r2SCAN+D4 run on trigonal ordered AlP0.5As0.5 (P3m1), neutral arsenic vacancy (VAs) (site 4 of 4), 64-atom cell, chemical potentials of the pure elements finished: formation energy = 4.45 eV
DFT-r2SCAN run on hexagonal Cr2RhN (P-6m2), neutral chromium vacancy (VCr), 36-atom cell, chemical potentials of the pure elements finished: formation energy = 2.08 eV